Formula  Case  Theory  Remark  Result
amorphous Ga-Zn-O with Ga:Zn = 1:2  Zn atom (neighbours O at 1.95, 1.95, 1.97 and 2.02 Å; nearest metal Zn at 2.77 Å; 4.14 Å from the defect) at an O vacancy (charge +1; the missing O was bonded to 1 Ga and 2 Zn; nearest metals Ga at 1.7 Å, Zn at 1.9 Å, Zn at 2.3 Å, Ga at 3.0 Å and Ga at 3.5 Å)  LAK on r²SCAN geometries  not checked against measurements; a learned potential made the glass; the isotropic part lacks core polarization; this form is never the stable one in HSE06  A_iso(⁶⁷Zn) 2.7 MHz; ⁶⁷Zn hyperfine principal value (smallest in magnitude) 2.1 MHz; ⁶⁷Zn hyperfine principal value (intermediate in magnitude) 2.8 MHz; principal value of A(⁶⁷Zn) with the largest magnitude 3.2 MHz
the gas-phase dissociative ionization e⁻ + Mo(cod)(CO)3 → Mo(CO)3⁺ + cod + 2 e⁻  cod: 1,5-cyclooctadiene  B2GP-PLYP-D3(BJ)//ωB97X-D3(BJ)  not checked against measurements  minimum energy thermochemically required for the reaction at 0 K 10.82 eV